1. YBaSe₂ [R3̄m, No. 166]: r2SCAN+rVV10 unscreened plasma energy of free electrons 4.25 eV, least unscreened plasma energy over polarisations 4.12 eV, lowest plasmon 1.88 eV, width of clear window above plasmon 1.44 eV, sunlight absorbed by an opaque piece 53 %, daylight through a 10 nm film 92 %
2. Zn₈Co₄Y [I4/mmm, No. 139]: DFT (r2SCAN) plasma frequency 3.98 eV, rms Fermi velocity 4.72 ×10⁵ m/s, resistivity times mean free path 16.7 ×10⁻¹⁶ Ω m², lowest plasma frequency 3.21 eV, highest plasma frequency 4.31 eV, resistivity times mean free path along best axis 14.3 ×10⁻¹⁶ Ω m²
3. AlPdCa [Pnma, No. 62]: DFT (r2SCAN) colour CIELAB (L*) 81, colour CIELAB (a*) 4, colour CIELAB (b*) -1, colour CIELAB (C*) 5
4. C₁₂H₁₈ [R3̄, No. 148]: r2SCAN+rVV10 energy above hull 65 meV/atom, cohesive energy 4.61 eV/atom, density 1.18 g/cm³
5. Zr₉YO₂₀ [P1, No. 1]: DFT (r2SCAN) bulk modulus 167 GPa
6. PdAcI [R3̄m, No. 166]: r2SCAN+rVV10 distance to the next valence band 1.39 eV
7. Co(CH₄N₂S)₂(SCN)₂ [P1̄, No. 2]: r2SCAN+rVV10 elastic constant (C44) 14.8 GPa, elastic constant (C55) 15.6 GPa, elastic constant (C66) 12.3 GPa, elastic constant (C14) -1.2 GPa, elastic constant (C15) 0.0 GPa, elastic constant (C16) -2.4 GPa
8. PuTmK₂O₆ [Fm3̄m, No. 225]: DFT (r2SCAN) net moment without 4f moments 0.00 μB per formula unit
9. GaZn₂Pd₄Hf [P4/mmm, No. 123]: DFT (r2SCAN) permittivity at 633 nm (ε1) 0.12, permittivity at 633 nm (ε2) 11
10. Ag₃Pt₂La₂ [C2/m, No. 12]: DFT (r2SCAN) shear modulus 25.4 GPa, Young's modulus 69.8 GPa, Poisson ratio 0.37, density 10.6 g/cm³, hydrostatic bulk modulus 91.0 GPa, universal anisotropy index 0.93
11. Rh₆WZr [P4/mmm, No. 123]: DFT (r2SCAN) states at Fermi level with spin-orbit coupling 0.54 per eV per atom, cohesive energy with spin-orbit coupling 6.11 eV/atom
12. WTi₂C₃ [C2/m, No. 12]: DFT (r2SCAN) colour CIELAB (L*) 68, colour CIELAB (a*) 2, colour CIELAB (b*) -3, colour CIELAB (C*) 3
13. Ag4Al [I4/m]: DFT (r2SCAN) mean Bader basin volume (Ag) 18.0 Å³, mean Bader basin volume (Al) 11.9 Å³
14. Zr₆Sb₂N [C2/m, No. 12]: DFT (r2SCAN) electrons per atom (filled shells, N 2p) 4.1, band centre from the Fermi level (filled shells, N 2p) -4.86 eV
15. SnNi₂Y [Fm3̄m, No. 225]: DFT (r2SCAN) states at the Fermi level per eV per atom of its element (Y 4d) 0.52, states at the Fermi level per eV per atom of its element (Ni 3d) 0.82, states at the Fermi level per eV per atom of its element (Sn 5s) 0.027, states at the Fermi level per eV per atom of its element (Sn 5p) 0.43
16. PdCs₂Br₂F₂ [Pmm2, No. 25]: r2SCAN+rVV10 shifted to the HSE06 gap refractive index at long wavelengths 1.72, electronic permittivity 2.97, refractive index at 589 nm 1.76, birefringence at long wavelengths 0.170, birefringence at 589 nm 0.205, Abbe number 24